According to r2SCAN+rVV10, a (11-20)-oriented WC-type niobium nitride surface (10.3 Å film) has a density of states within about 0.2 eV of the Fermi energy of 0.424 states/eV per atom.

According to DFT (PBE), the neutral Mn vacancy (site 1 of 2) in hausmannite (manganese(II,III) oxide) (28-atom cell) (remark: not the ground state) has a mean outward displacement of first-shell atoms from the defect site of 0.240 Å and a maximum displacement of a host atom from its unrelaxed position of 0.457 Å.

At the DFT (PBEsol) level, a (0001)-oriented β-silicon nitride surface (4.4 Å film) shows an electron affinity of 4.63 eV. In experiments on Si3N4 (amorphous), the electron affinity is 2.1 eV.

At the DFT (PBEsol) level, a substitutional Li impurity at the Cu site in copper(II) sulfide in P4_2/mmc (1 in 16) shows a density of states within about 0.4 eV of the Fermi energy of 0.361 states/eV per atom.

According to DFT-LDA, the (001) surface of monoclinic ZrO2 in P21/c (5.3 Å film) (remark: doubtful: it includes the strain energy of another functional's geometry) has a specific surface energy of 1.56 J/m2. Experimentally, ZrO2 (monoclinic, P21/c) has a mean surface energy of 2.9 J/m² (surface enthalpy, hydrated surface, averaged over facets, calorimetry on nanoparticles).

According to DFT (PBE), As3In6PSb2 in P3m1 has an elastic stiffness constant C33 of 78.26 GPa and an elastic stiffness constant C44 of 30.33 GPa.

At the rSCAN level, a thin (0001)-oriented layer of lanthanum (about 9 Å thick, with Ca for the outermost La) (remark: doubtful: the average over energy may be far from the value at the Fermi level itself, and can even change the other way) shows a density of states within about 0.2 eV of the Fermi energy of 2.260 states/eV per atom.

According to DFT (PBEsol), a (11-20)-oriented CoCuSn2 surface in P-3m1 (4.0 Å film) has a theoretical band-gap energy of 0.00 eV.

At the DFT (PBE) level, the neutral N vacancy (site 2 of 4) in Al2GaN6Sc3 in R3 (24-atom cell, from the pure elements) shows an energy of formation of 4.10 eV.

According to rSCAN, a nanosheet of ordered Sn0.4Ge0.6S1.4Se0.6 has a theoretical band-gap energy of 0.71 eV.

At the DFT (r2SCAN) level, BGaP2 in R3m shows a theoretical band-gap energy of 0.60 eV.

According to PET-OMat-S (machine-learned potential), Cd6S3SeTe2 in Cm has a mean atomic volume of 29.9 Å³/atom.

At the DFT (PBEsol) level, a (010)-oriented N5Sc3Y2 surface in Immm (9.4 Å film) shows an ionization potential (IP) of 3.16 eV.

At the DFT (PBE) level, a (110)-oriented Co2FePd surface in P4mm (5.6 Å film) shows a density of states within about 0.2 eV of the Fermi energy of 1.005 states/eV per atom, a near-E_F spin polarization of -70.91 % and a highest spin moment of any atom of 3.007 Bohr magnetons.

According to DFT (PBEsol), the (10-10) surface of MoCrC2 in P-3m1 (7.3 Å film) (remark: doubtful) has a work function of 4.68 eV.

According to TPSS, In4Se3S in Cm (remark: doubtful: it includes the strain energy of another functional's geometry) has a ΔE_f of -0.50 eV atom⁻¹.

At the PBE0@PBE level, a nanosheet of α-molybdenum trioxide (2 layers) shows an ionization potential (IP) of 9.97 eV. In experiments on MoO3 (Pnma), the ionisation energy is 9.5 eV.

At the PBE+D3 level, ordered Sn0.5Si0.5C in Cm (remark: doubtful: it includes the strain energy of another functional's geometry) shows a ΔE_f of 0.28 eV atom⁻¹.

According to PBE+D3(BJ), chalcopyrite In0.5Ga0.5Sb (remark: doubtful) has a G_VRH of 21.34 GPa, an aggregate Young's modulus Y (VRH) of 55.46 GPa, an elastic stiffness constant C11 of 66.45 GPa, an elastic stiffness constant C12 of 35.96 GPa, an elastic stiffness constant C13 of 36.17 GPa and an elastic stiffness constant C33 of 64.93 GPa.

At the PET-OMat-S (machine-learned potential) level, a (110)-oriented Fe2MnNi surface in Pmmm (4.1 Å film) shows a specific surface energy of 2.30 J/m2.

At the HSE06@PBE level, w-boron nitride shows a theoretical band-gap energy of 6.52 eV. Experimentally, BN (hexagonal, P63/mmc) has a band gap of 6.4 eV (approximate).

At the DFT (PBEsol) level, a (111)-oriented Ag3Ti surface in Pm-3m (4.7 Å film) shows a net magnetic moment μ of 0.35 Bohr magnetons per atom.

According to SevenNet-0+D3(BJ) (machine-learned potential), the neutral O vacancy (6-fold site) in Hf2O5Rb2 in P4/mmm (36-atom cell, from the pure elements) has an energy of formation of 7.12 eV.

According to WC, a (001) film of Ta2NbSi6 (about 13 Å thick ({0001} on the underlying hexagonal axes), with Mo for the outermost Ta) has a density of states within about 0.2 eV of the Fermi energy of 0.478 states/eV per atom.

At the DFT (PBEsol) level, the (100) surface of PdAg3 in I4/mmm (6.2 Å film) (remark: doubtful: it includes the strain energy of another functional's geometry) shows a specific surface energy of 1.28 J/m2.

At the MACE-MPA-0 (machine-learned potential) level, GePdPtSi in Pmc2_1 shows a lowest zone-center optical phonon frequency (negative if imaginary) of 51.68 cm⁻¹.

According to r2SCAN+D3(BJ), a sheet of ZrSn2S6 in C2/m (2 layers) has an electron effective mass of 0.68 m_e.

At the MACE-MPA-0 (machine-learned potential) level, the (11-20) surface of Al2PSb in R3m (4.1 Å film) shows a specific surface energy of 0.48 J/m2.

According to PET-OMat-S (machine-learned potential), ordered Ge0.25Si0.75 in P2/m has a mean atomic volume of 21.1 Å³/atom.

At the PBE+D3(BJ) level, a substitutional Zn impurity at the Ga site (next to 1 Ga and 3 Te) in ordered GaTe0.5S0.5 in P-6m2 (under +1.5% of biaxial strain in the (0001) plane (on the ordered crystal's own axes), 6.25% Zn) (remark: doubtful) shows a unit-cell parameter c of 15.76 Å.

According to DFT-LDA, MoReS7SeW2 in Pm has a density of states within about 0.4 eV of the Fermi energy of 0.226 states/eV per atom.

According to MS2, NbRu3Ti2 in Cmmm (remark: doubtful) has a density of states within about 0.4 eV of the Fermi energy of 0.533 states/eV per atom.